Within PBE+U, SrTlVF6 (space group P-31c) is found to have an a of 6.156 angstrom and a length of lattice vector c of 9.675 angstrom.